At the GGA-PBE level, Fe3NiP (space group Pm-3m) shows a total magnetic moment per atom of 1.43 μ_B/atom.